Computed values

AlH2I* dissociation to AlH2* + I* on the CoAl(110) surface exposing both Al and Co; r2SCAN+rVV10//rev-vdW-DF2 (remark: the same calculation in rev-vdW-DF2 missed its lab check; the saddle is mainly another motion than the bond's breaking; the slab's lower magnetic state isn't used); activation energy (Ea) relative to the adsorbed reactant state 1.05 eV; ETS relative to the gas-phase reactant -3.08 eV
octafluorocyclobutane adsorbed on Si(100)-(2×1), with one H on each dimer atom, coverage 0.85 per nm², intact; ωB97M-V//r2SCAN+rVV10 (remark: not checked against measurements); ΔE_ads (negative means binding) -0.34 eV
H2 interstitial in amorphous Ga-Zn oxide with a cation ratio of Ga:Zn = 1:2; HISS (remark: a learned potential made the glass; not checked against measurements); standard deviation over void-adjacent sites of the lowest single-step barrier for H2 dissociation into a metal-bound H and a hydroxyl in charge state 0 0.21 eV; σ(min. single-hop Ea) over void-adjacent sites (H2 migration, q = 0) 0.33 eV
periodic (001) heterostructure of rutile-structured TiO2 and HfO2, 3 and 1 cation planes in turn, stress-free, space group Imma; r2SCAN+rVV10 (remark: not checked against measurements); mean Ti–X distance (X = bonded atom) 1.949 Å; shortest Ti bond length 1.843 Å; ECN of Ti 5.7; maximum Ti displacement from the ideal position 0.19 Å; mean Hf–X distance (X = bonded atom) 2.066 Å; shortest Hf bond length 2.061 Å